Simulation summary

ωB97M-V//ωB97X-D3(BJ) predicts that SOF2⁺ → SF2⁺ + O (gas phase) (remark: not checked against measurements) has a dissociation energy at 0 K of 3.31 eV.